First-principles data

Crystal, Method, Area-specific resistance [fΩ m²]
Σ11(332) grain boundary in copper with sulfur replacing the host atom at the most spacious site, "r2SCAN (CP2K, on a learned potential's structure, mesh ang: 28, transmission mesh ang: 130)", 0.484
Rh Σ11(113) with P_Rh at the tight GB site, "r2SCAN (CP2K, on a learned potential's structure, mesh ang: 28, transmission mesh ang: 130)", 0.596
Ru grain boundary on (21-30) with its loosely packed Ru atom replaced by C, "r2SCAN (CP2K, on a learned potential's structure, mesh ang: 28, transmission mesh ang: 130)", 0.982
a (10-11) grain boundary in Ru, "LDA (CP2K, on a learned potential's structure, mesh ang: 28, transmission mesh ang: 130)", 0.267